{"formula": "Ba₃MgSe₈Y₃", "sg": "R3̄m", "xc": "GGA-PBEsol", "electronic density of states near the Fermi level (within about 0.4 eV) [states/eV per atom]": 0.210}
{"formula": "fluorite-type platinum dialuminide", "sg": "Fm3̄m", "case": "manganese incorporated on the aluminum sublattice, 1 in every 16 substituted", "xc": "GGA-PBEsol", "electronic density of states near the Fermi level (within about 0.4 eV) [states/eV per atom]": 0.428, "spin polarization P close to the Fermi level [%]": -8.10, "net spin magnetic moment per cell [Bohr magnetons]": 3.88, "maximum local spin moment [Bohr magnetons]": 3.666}
{"formula": "Ir4Rh4Ni", "sg": "I4/mmm", "case": "(110) surface, 11.3 Å film", "xc": "HSE", "electronic density of states near the Fermi level (within about 0.2 eV) [states/eV per atom]": 0.781}
{"formula": "As₂GaY₆", "sg": "P6̄2m", "xc": "optB88-vdW", "electronic density of states near the Fermi level (within about 0.2 eV) [states/eV per atom]": 1.555}
{"formula": "Pb3S2Br2", "sg": "C2/m", "xc": "GGA-PBEsol", "V/N [A^3/atom]": 31.7}
{"formula": "Zr3IrRh2Zn3", "sg": "P-62m", "case": "(10-10) surface, 6.3 Å film", "xc": "GGA-PBEsol", "workfunction [eV]": 3.91}
{"formula": "O₆P₂Pb", "sg": "P2₁/c", "case": "neutral phosphorus vacancy (site 1 of 4), periodic cell with 72 atoms", "xc": "TM", "calculated occupied-unoccupied gap [eV]": 1.247}
{"formula": "As₂HfNi₂", "sg": "P3̄m1", "case": "(112̄0) slab, t_film = 7.9 Å", "xc": "HSE", "workfunction [eV]": 4.67}